First-principles data

Task: estimate the HSE06 result for a neutral missing Sr atom (VSr) (16-fold site) in Sr2Pd5P2 [P4/mmm] (36 atoms per supercell).
Answer: electronic density of states near the Fermi level (within about 0.4 eV) 0.338 states/eV per atom

Task: estimate the r²SCAN+rVV10 result for Pd4NiCuSn2 [Pmmm].
Answer: electronic density of states near the Fermi level (within about 0.4 eV) 0.376 states/eV per atom

Task: estimate the PBEsol result for Zn substituting for Al (ZnAl) (next to 6 Al, 3 Cu and 3 Ti) in Ti2CuAl [P3m1] (on 1 of 8 sublattice sites).
Answer: electronic density of states near the Fermi level (within about 0.4 eV) 0.907 states/eV per atom

Task: estimate the rMS-RPBEl result for a neutral Pt vacancy (4-fold site) in Y2Pt3AgGe4 [P-4m2] (30-atom cell).
Answer: electronic density of states near the Fermi level (within about 0.4 eV) 0.399 states/eV per atom

Q: What does PBEsol give for In substituting for Zn (InZn) in Zr3Zn4Se [I4/mcm] (on 1 of 16 sublattice sites)?
A: The electronic density of states near the Fermi level (within about 0.4 eV) is 0.490 states/eV per atom.

Q: What does SG4 give for α-Ta2C [P-3m1]?
A: The electronic density of states near the Fermi level (within about 0.4 eV) is 0.264 states/eV per atom.

Q: What does HSE06 give for Sr2Pd3CuSb4 [P-4m2]?
A: The electronic density of states near the Fermi level (within about 0.4 eV) is 0.329 states/eV per atom.

Q: What does r²SCAN+D3(BJ)-ATM give for Y4SbBi3 [P2/c]?
A: The electronic density of states near the Fermi level (within about 0.4 eV) is 0.121 states/eV per atom.

Task: estimate the rVV10 result for Ni3In [P63/mmc].
Answer: electronic density of states near the Fermi level (within about 0.4 eV) 1.162 states/eV per atom, spin polarisation of the electronic states near the Fermi level -17.68 % and largest single-site spin moment (m_max) 0.168 Bohr magnetons

Task: estimate the r2SCAN result for neutral Au on the Zn site (AuZn) in Zr3PtNiAuZn3 [P3] (27 atoms per supercell).
Answer: electronic density of states near the Fermi level (within about 0.4 eV) 0.582 states/eV per atom

Task: estimate the PBEsol result for Fe substituting for Al (FeAl) in Y3AlO [R-3m] (on 1 of 7 sublattice sites).
Answer: electronic density of states near the Fermi level (within about 0.4 eV) 0.557 states/eV per atom, spin polarisation of the electronic states near the Fermi level -9.44 % and largest single-site spin moment (m_max) 2.647 Bohr magnetons

Task: estimate the r2SCAN result for Mn substituting for Co (MnCo) in Fe9Co2Pt [P4/mmm] (on 1 of 4 sublattice sites).
Answer: electronic density of states near the Fermi level (within about 0.4 eV) 0.485 states/eV per atom, spin polarisation of the electronic states near the Fermi level -33.41 %, total magnetic moment per cell 57.92 Bohr magnetons and largest single-site spin moment (m_max) 2.897 Bohr magnetons

Q: What does PBEsol+U give for TaW3MoN5 [P3m1]?
A: The electronic density of states near the Fermi level (within about 0.4 eV) is 0.461 states/eV per atom.

Task: estimate the r2SCAN result for a neutral missing Cr atom (Va_Cr) in V4CrFe3 [P4/mmm] (32 atoms per supercell) (remark: doubtful).
Answer: electronic density of states near the Fermi level (within about 0.4 eV) 0.765 states/eV per atom, spin polarisation of the electronic states near the Fermi level 1.87 %, total magnetic moment per cell 5.103 Bohr magnetons and largest single-site spin moment (m_max) 2.593 Bohr magnetons

Task: estimate the r2SCAN result for Ti2Fe3Ge2 [R3m].
Answer: electronic density of states near the Fermi level (within about 0.4 eV) 0.573 states/eV per atom, spin polarisation of the electronic states near the Fermi level -39.87 % and largest single-site spin moment (m_max) 1.627 Bohr magnetons

Task: estimate the AM05 result for Y3NiAl3Ge2 [P31m].
Answer: electronic density of states near the Fermi level (within about 0.4 eV) 0.452 states/eV per atom

Q: What does LDA give for Lu substituting for Sc (site 2 of 3) in Sc3HfC2Sb2 [P3m1] (1 in 12)?
A: The electronic density of states near the Fermi level (within about 0.4 eV) is 0.448 states/eV per atom.

Q: What does PBEsol give for Na2MgIrO4 [P2/m]?
A: The electronic density of states near the Fermi level (within about 0.4 eV) is 0.454 states/eV per atom, the spin polarisation of the electronic states near the Fermi level is -20.63 %, the shear modulus (VRH average) is 66.02 GPa, the Young's modulus (Voigt–Reuss–Hill average) is 165.6 GPa, the largest single-site spin moment (m_max) is 0.323 Bohr magnetons and the polycrystalline Poisson's ratio ν (Hill average) is 0.254.

Q: What does PBEsol give for MnAl2Si [P6_3/mmc]?
A: The electronic density of states near the Fermi level (within about 0.4 eV) is 0.457 states/eV per atom.

Task: estimate the vdW-DF3-opt2 result for As substituting for Si in LaGa2Si2 [P-3m1] (1 in 18).
Answer: electronic density of states near the Fermi level (within about 0.4 eV) 0.395 states/eV per atom

Task: estimate the WC result for SrPdRuGe2 [I-4m2].
Answer: electronic density of states near the Fermi level (within about 0.4 eV) 0.419 states/eV per atom

Q: What does HSE03 give for a neutral Pd vacancy in Y2RhPd [P4/mmm] (32-atom cell)?
A: The electronic density of states near the Fermi level (within about 0.4 eV) is 0.512 states/eV per atom.

Task: estimate the r2SCAN result for MgTi5Ni6 [C2/m].
Answer: electronic density of states near the Fermi level (within about 0.4 eV) 0.928 states/eV per atom

Task: estimate the HSE06 result for Sn substituting for Zr (SnZr) (6-fold site) in Zr3AlC2 MAX phase [P6_3/mmc] (on 1 of 18 sublattice sites).
Answer: electronic density of states near the Fermi level (within about 0.4 eV) 0.228 states/eV per atom